normal Si–N bond at the polar-face nitrided SiO₂/4H-SiC interfaces, 0.3 Å into the amorphous SiO2 from interface 1, the Si face, (0001), of 4H-SiC against nitrided SiO2, total charge 0, reaction: among the atoms of Si-N + HCl, a step that breaks Si-C and Cl-H and forms Si-Cl, Si-C and N-H by RPBE (remark: one path at one site in one model; a more direct path may be much lower; more than one step, with one saddle converged; not checked against measurements) -> saddle-point energy relative to the neutral site and HCl at infinite separation 3.30 eV